Simulation summary

When orthorhombic CrN [Pnma, orthorhombic] is calculated with DFT (r2SCAN), the n at 589 nm is 3.294, the n at 193 nm is 2.472 and the extinction coefficient at 193 nm is 2.242. Experiment gives CrN (Fm-3m) a refractive index of 1.6 (film, at 248 nm).

When orthorhombic BiAg [Pmma, orthorhombic] is calculated with DFT (r2SCAN) (remark: doubtful), the n at 589 nm is 2.019.